DFT results

Rb4WO5 [I4]; r²SCANh; computed band gap 4.33 eV